Simulation summary

Ag2In3 [P-3m1] by HSE06 → electronic DOS in a window of about ±0.2 eV centered on the Fermi energy 0.341 states/eV per atom
V4Pt [C2/m] by r2SCAN → electronic DOS in a window of about ±0.2 eV centered on the Fermi energy 1.029 states/eV per atom
GaAl2BAs4 [Amm2] by r2SCAN → CBM effective mass 0.18 m0
SrLaPt2As2 [P-3m1] by PBEsol → C33 113.6 GPa, C44 34.54 GPa, unscreened plasma energy averaged over polarisation directions 3.539 eV, intraband plasma frequency ω_p (E ∥ ab) 4.310 eV, c-axis Drude plasma frequency 0.649 eV, ρ_0λ averaged over transport directions 27.88 10⁻¹⁶ Ω m²
ScAlGe [P-62m] by rSCAN → calculated bandgap 0.00 eV
Zr2GaBi3 [P-4m2] by r²SCAN+rVV10 → atomic volume 24.2 Å³/atom
LiNbO3-type MgTiO3 [R3c] by G0W0+BSE → lowest direct exciton binding energy 1.060 eV, photon energy of the first optically allowed exciton resonance 5.147 eV, refractive index at 589 nm including excitonic effects 2.111; vs measured: MgTiO3 (geikielite (hexagonal), R-3): refractive index = 2.19 (mean index)
Cs3KH4O4 [P1] by SevenNet-0 (machine-learned potential) → heat of formation -1.33 eV atom⁻¹
V4NiZn [P4/mmm] by HSE06 → lowest zone-centre optic mode frequency (negative when imaginary) 80.93 cm^-1
HfNiP [P-6m2], -1.2% biaxial strain in the (0001) plane by PBEsol → electronic DOS in a window of about ±0.2 eV centered on the Fermi energy 0.534 states/eV per atom, avg. Fermi velocity v_F 4.424 10⁵ m/s, energy difference ΔE with respect to the unstrained lattice 5.129 meV/atom, average in-plane stress (σ_xx + σ_yy)/2 (tensile > 0) -5.045 GPa
WNbSiGe [Pmm2] by PET-OMAD-S (machine-learned potential) → lowest zone-centre optic mode frequency (negative when imaginary) 96.01 cm^-1
cubic TiS2 [Fd-3m] by PBEsol+DMFT → maximum long-time d-shell magnetic moment in the paramagnetic phase 0.000 Bohr magnetons, largest equal-time local magnetic moment of any d shell 1.395 Bohr magnetons
CsRbTl2Hg2S4 [P2] by PET-OMAD-S (machine-learned potential) (remark: doubtful: the cell and its end members may not have kept one structure) → alloy formation enthalpy from the P2/c parent compounds CsTlHgS2 and RbTlHgS2 1.044 meV/atom
Ni5Al3 [Cmmm], biaxially strained by +2% in the (100) plane by r2SCAN → maximum distance from Ni to its first-shell neighbors 2.853 Å, out-of-plane strain ε_⊥ for the (100) orientation -3.084 %
Ca5Pd [P-62m] by LDA → electronic DOS in a window of about ±0.2 eV centered on the Fermi energy 0.890 states/eV per atom
SrPtCu [P-6m2] by PBEsol → heat of formation -0.42 eV atom⁻¹
Mg4NbVAs6 [Cm] by r2SCAN → atomic volume 23.4 Å³/atom
Al4PAsSb2 [P3m1] by AM05 → heat of formation -0.21 eV atom⁻¹
SrMgC2O6 [R-3], +2% biaxial strain in the (0001) plane by PBEsol → ε_s 9.6
TiVAlN [P-6m2] by PET-MAD-S 1.6 (machine-learned potential) → C44 128.3 GPa, ν_H 0.205, polycrystalline P-wave velocity 7.952 km s⁻¹, transverse sound velocity v_t of the polycrystalline aggregate 4.842 km s⁻¹, elastic-constant Debye temperature T_D 689.4 K
K3NaTe2 [P-4m2] by r2SCAN → heat of formation -1.17 eV atom⁻¹
AlGaTe2 [Cm] by PET-OMat-S+D3(BJ) (machine-learned potential) → heat of formation -0.32 eV atom⁻¹
SrMgCuSi2 [I-4m2] by LDA → calculated bandgap 0.00 eV
Tl2PdHgCl6 [C2/m], +1.5% shear deformation between [001] and [010] by PBEsol (remark: without LO-TO splitting) → highest Γ-point phonon frequency 352 cm^-1
BeHg3TeS3 [R3m], ε_[1-100] = -1.6%, uniaxial by LDA → atomic volume 23.2 Å³/atom
Ta2VCN2 [Ama2] by r²SCAN-L → atomic volume 11.0 Å³/atom
BaCaCd2Ag2 [P-3m1] by HSE06 → calculated bandgap 0.00 eV
LaFeSb2 [P4/nmm] by PBEsol (remark: not the ground state; doubtful; without LO-TO splitting) → highest Γ-point phonon frequency 251 cm^-1
TaSTe [F-43m] by LDA → calculated bandgap 0.00 eV
MgCdZn2TeSe3 [Cm] by PBEsol (remark: doubtful) → ε_s 10.1
Sr2H4SeS3 [Cm] by rVV10 → largest normal-mode wavenumber at the simulation cell's Brillouin-zone center 2574 cm^-1, alloy formation enthalpy from the P-3m1 parent compounds SrH2S2 and SrH2Se2 1.448 meV/atom
RhPSe [P213] by r2SCAN → atomic volume 16.5 Å³/atom